Within ωB97X-D3(BJ), gaseous MoMeCl2⁻ (quintet, anion of: dichloro(methyl)molybdenum) is found to have a Mo partial atomic charge (Hirshfeld) of 0.26 e, a Hirshfeld (stockholder) charge of the coordinated methyl group of -0.33 e, a Hirshfeld charge per Cl atom of -0.47 e, a Hirshfeld spin on Mo of 3.63, a Hirshfeld-partitioned spin population of the methyl fragment of 0.10 and a spin population (Hirshfeld) of each chlorine atom of 0.14.
Within DD-RSH-CAM, interstitial C in tetragonal PbTiO3 (space group P4mm) is found to have a d_NN(C–O) at q = +4 of 1.25 Å, a d_NN(C–O) at q = +3 of 1.25 Å, a d_NN(C–O) at q = -1 of 1.33 Å and a d_NN(C–O) at q = -2 of 1.40 Å.
An In atom (bonded to 6 O; 2.81 Å from the defect) at an O vacancy holding two H (charge +2; as one H on metal and a hydroxyl; the missing O was bonded to 3 Ga; nearest metals Ga at 1.6 Å, Ga at 2.1 Å, Ga at 2.7 Å, Ga at 2.9 Å and In at 3.4 Å) in amorphous InGaZnO4 quenched at 3 K/ps was studied in r²SCAN (remark: not checked against measurements; a learned potential made the glass; includes a lasting rearrangement of the glass; without the cell's charged background, about 0.2 eV higher per unit of positive charge; with the core hole its sign may differ), where its initial-state chemical shift of the In 1s binding energy from its mean in the defect-free film equals -0.22 eV and its In 1s binding energy shift in the initial-state approximation, relative to the same atom without the defect equals 0.19 eV.
The reaction CH3* → CH3(g) (desorption of a radical) at a surface C atom on otherwise H-covered diamond(001)-2×1 (neighbouring C atom carrying H, lateral cell area 1.01 nm²) was studied in RPBE//r²SCAN+rVV10 (remark: not checked against measurements), where its desorption energy equals 3.31 eV.
a free-standing (001) film of 3 cation layers cut from polar orthorhombic (Pca21) ZrO2 (polar axis c, with 2 H2O taken up on each face and 1 × (H⁺ taken off on the positive face and H⁺ added on the negative face) per 27 Å² cell) was studied in r²SCAN+rVV10 (remark: not checked against measurements), where its ⟨d(M–H2O)⟩ for H2O bound to 1 cation on the P− face equals 2.29 Å and its average QTAIM charge of H2O with 1 cation neighbor at the surface with negative polarization charge equals -0.02 e.
atomic Si adsorbed on Si-terminated HfSi(210) (axes b < c < a) was studied in rev-vdW-DF2, where its d_min(Si_ads-Si_surf) equals 2.30 Å and its shortest interfacial Si–Hf bond, adsorbate Si to surface Hf equals 2.93 Å.
Pd3In (space group Pm-3m) (orientation-averaged, single crystal, diffuse surface scattering (p = 0)) was studied in r²SCAN with spin–orbit coupling + a Boltzmann size-effect model (remark: not checked against measurements; its bulk resistivity comes from a calculation that missed its lab check), where its film resistivity ρ at t = 5 nm, T = 295 K equals 21.5 micro-ohm cm, its film resistivity ρ at t = 10 nm, T = 295 K equals 16.4 micro-ohm cm, its film resistivity ρ at t = 20 nm, T = 295 K equals 13.5 micro-ohm cm and its film resistivity ρ at t = 50 nm, T = 295 K equals 11.8 micro-ohm cm.
SiH2(NHtBu)2 adsorbed on bare α-Al2O3(0001) (molecularly adsorbed at 0.73 per nm²) was studied in rev-vdW-DF2//r²SCAN+rVV10 (remark: not checked against measurements; partly dissociated, with a bond stretched by over 18%; a bond of the surface opens), where its E_ads (negative for stable adsorption) equals -2.97 eV.
CHC(ads) on Pt(111) (supercell area of 1.29 nm²) was studied in r²SCAN+rVV10//rev-vdW-DF2 (remark: the surface itself rearranges), where its average formation energy per adsorbate at a coverage of 3.1 nm⁻², relative to gas-phase CH4 and H2 equals 3.10 eV, its average formation energy per adsorbate at a coverage of 4.7 nm⁻², relative to gas-phase CH4 and H2 equals 3.18 eV, its average formation energy per adsorbate at a coverage of 5.4 nm⁻², relative to gas-phase CH4 and H2 equals 3.25 eV and its average formation energy per adsorbate at a coverage of 6.2 nm⁻², relative to gas-phase CH4 and H2 equals 3.45 eV.
Within optB88-vdW//rev-vdW-DF2, the reaction Mo(Cp)* → Mo(cyclo[CCHCHCHCH])* + H* on Mo(111) (remark: this method puts whole depositions too far uphill) is found to have an energy of reaction with all species adsorbed separately of 0.32 eV.
Within transition-state theory on r²SCAN+rVV10, the reaction O-H* + Hf(MeCp)2Me(OMe) → O-Hf(MeCp)2Me* + MeOH (Hf(MeCp)2Me(OMe) = methoxo(methyl)bis(methylcyclopentadienyl)hafnium) at a full inhibitor layer of butylphosphonic acid (bound by BuPO3H2 + OH* → PC4H10O3* + H2O; 3.3 per nm²), less one molecule per cell, on amorphous HfO2 with 6.7 OH per nm² (1.19 nm² cell, gas at 10 Pa) (remark: not checked against measurements; a product has no bond to the surface, and might desorb; from a constrained structure, not a true saddle; one patch of a glass that a learned potential made; with estimated vibrations) is found to have a common logarithm of the net per-site reaction rate in s⁻¹ at 150 °C, competition from other reactions ignored of -3.3, a common logarithm of the net per-site reaction rate in s⁻¹ at 250 °C, competition from other reactions ignored of -3.4 and a common logarithm of the net per-site reaction rate in s⁻¹ at 350 °C, competition from other reactions ignored of -3.5.
Within DD-r²SCAN, the Mg–N complex (Mg_Hf–N_O) in HfZrO4 (space group Pc) (ordered alloy, lowest-energy configuration for each charge state) (remark: the supercell may bias an open shell's anisotropy; not checked against measurements) is found to have a slope of defect formation energy vs. (001) biaxial tensile strain, charge state +2, Fermi level at VBM of -47 meV/% and a slope of defect formation energy vs. tensile strain, uniaxial stress along [100], charge +2, Fermi level at the valence band edge of -12 meV/%.
an O vacancy with added 2 F near the interface of orthorhombic Hf0.5Zr0.5O2(100) on amorphous SiO2 (0.7 Å into the orthorhombic Hf0.5Zr0.5O2 from interface 1) was studied in r²SCAN (remark: one site in one model; not checked against measurements), where its passivation reaction energy (negative if exothermic) exchanging atoms with F2 molecules (Fermi level at mid-gap of orthorhombic Hf0.5Zr0.5O2) equals -7.07 eV and its passivation reaction energy (negative if exothermic) from 2 HF, releasing H2 (Fermi level at mid-gap of orthorhombic Hf0.5Zr0.5O2) equals -1.44 eV.
perovskite SrTiO3 with 3 Ba for Sr in 4 formula units (lowest arrangement found, (001) film at +1% biaxial strain, space group Pmm2, pseudocubic axes a ≤ b, single domain at 0 K and fixed strain) was studied in r²SCAN+rVV10 with PBEsol's Born charges and ε∞ (remark: this method missed its lab check; for one orientation of the dopants; the cell is polar, so this may be a frozen ferroelectric's response; omits the quantum motion that keeps real SrTiO3 non-polar), where its lowest principal value of the static dielectric constant κ equals 29.6, its median eigenvalue of the static permittivity tensor ε_s equals 53.9 and its static relative permittivity ε_r (maximum principal value) equals 431.
The H interstitial at a 1SSF(3,1) on (0001) in SiC (space group P63mc) (polytype 4H, Zhdanov indices listed towards the silicon face, defect charge +1, with respect to its most favourable bulk site on whichever side of the polar fault is lower in energy) was studied in HSE06 on r²SCAN geometries (VASP) (remark: not checked against measurements; a relaxation didn't converge; uncertain by about 0.005 eV from the potential step across the fault), where its site energy at 2.3 Å from the fault center toward the anion face, next to 1 C equals 0.006 eV.
tBuCOOH adsorbed on bare Co(0001) (molecularly adsorbed at 1.19 per nm²) was studied in r²SCAN+rVV10, where its closest bonding distance of adsorbate O to surface Co equals 2.07 Å, its largest change in d(C–O) from the free to the adsorbed molecule equals -0.051 Å, its largest change in d(O–H) from the free to the adsorbed molecule equals 0.034 Å and its largest C-C bond length change upon adsorption equals -0.015 Å.
halite-structured Al0.75Sc0.25N with a cation-site Be occupancy of 12.5% and compensating nitrogen vacancies making up 4.17% of the N sublattice (relaxed lattice parameters and positions (zero stress), one Al30Sc12Be6N46 SQS, no configurational averaging) was studied in GGA-PBEsol (remark: the same calculation in r2SCAN+rVV10 missed its lab check), where its energy relative to the wurtzite phase equals 55.2 meV per formula unit.
Within HSE06 ΔSCF on r²SCAN geometries, a substitutional W impurity at the Ti site in rutile TiO2 (space group P42/mnm) (charge +2, atom: Ti with 6 O at 1.87 to 2.06 Å, 3.0 Å from the defect) (remark: such values missed their lab check, which had only other elements) is found to have a Ti 2p core-level shift relative to the perfect crystal of 0.08 eV.
Within optB88-vdW//rev-vdW-DF2, the elementary step RuH2(PF3)3* + * → RuH(PF3)3* + H* on RuAl(100) with Al termination (remark: this method puts whole depositions too far uphill) is found to have an energy of reaction with all species adsorbed separately of -0.87 eV.
Within r²SCAN, amorphous Nb2O5 with one added Cu atom (charge state +2, averaged over cells) (remark: a learned potential made the glass) is found to have a q_Bader(Cu) at the migration saddle of 1.17 e, a saddle-point net spin moment for migration of 1 Bohr magnetons, a Cu nearest-neighbor distance at the top of the migration barrier of 1.90 Å and a transition-state strain energy of the glass matrix for migration of 2.00 eV.
A Zn atom (neighbours O at 1.96, 1.99 and 2.08 Å; H at 1.61 Å; nearest metal Zn at 2.89 Å; 1.61 Å from the defect) at an O vacancy holding one H (charge -1; as H on metal; the missing O was bonded to 1 In and 2 Zn; nearest metals Zn at 1.9 Å, Zn at 2.2 Å, In at 2.4 Å, In at 2.8 Å and Zn at 3.1 Å) in amorphous In-Ga-Zn oxide (In:Ga:Zn = 2:1:3) was studied in HSE06 on r²SCAN geometries (remark: such values missed their lab check; a learned potential made the glass; it may ionize in a larger cell; metals trap two of the electrons, and in HSE06 such forms are almost never as stable as charge +1), where its QCC C_Q for Zn-67 equals 23.1 MHz and its EFG asymmetry parameter η equals 0.85.
Within ωB97M-V without VV10//ωB97X-D3(BJ), gaseous BCl3(NHMe2) (name: trichloro(dimethylamine)boron) is found to have a dipole moment μ of 6.49 D.
V_O near an interface of HfO2/SiO2/Si(001) (0.3 Å into the Si from interface 1, the upper (001) face of Si against SiO2, total charge 0, reaction: Si-Si + NH3 → Si-NH2 + H-Si) was studied in r²SCAN (remark: one path at one site in one model; not checked against measurements), where its IS energy referenced to the separated reactants, neutral site and gas-phase NH3 equals -1.87 eV, its energy of the transition state with respect to the neutral site plus free NH3 equals 1.93 eV and its energy of the final state with respect to the neutral site plus free NH3 equals 0.59 eV.
Within harmonic transition-state theory on RPBE//rev-vdW-DF2, the reaction Al(C2H5)(EtCp)* → Al(C2H5)* + (EtCp)* on Al/Ir-terminated IrAl(110) is found to have a log₁₀ of the forward rate constant k_f (s⁻¹) at 200 °C of 10.1, a log₁₀ of the forward rate constant k_f (s⁻¹) at 300 °C of 10.8, a log₁₀ of the forward rate constant k_f (s⁻¹) at 400 °C of 11.2 and a log10 of the reverse rate constant in s⁻¹ at 300 °C, per site at unit coverages of 7.0.